First-principles data

C22H24O4S2 [P-1] by r2SCAN+rVV10 → number of electrons in occupied 3p states per S atom 3.9, DOS-weighted average of E − E<sub>VBM</sub> over occupied S 3p states -2.20 eV
PaRb<sub>2</sub>CsS<sub>4</sub> [No. 12] by r2SCAN+rVV10 → electron effective mass for density of states calculations 15 m_0, effective density of states for electrons at T = 300 K 1.5e+21 cm^-3, energy separation to the next conduction band 0.00 eV, m<sub>h</sub> 2.0 m_0, m*<sub>DOS</sub>,h 3.5 m_0, N<sub>v</sub> at 300 K 1.6e+20 cm^-3
Ga<sub>3</sub>Zn<sub>4</sub>AuY<sub>2</sub> [No. 115] by DFT (r2SCAN) → volume 18.2 Å³ per atom
LaCaSrSbO<sub>6</sub> [No. 2] by r2SCAN with spin–orbit coupling → valence-band spin splitting Δ<sub>v</sub> 0.00 meV, valence-band spin-splitting coefficient α 0.00 eV Å, spin splitting Δ<sub>CB</sub> 0.00 meV, coefficient α of the linear-in-k spin splitting in the conduction band 0.00 eV Å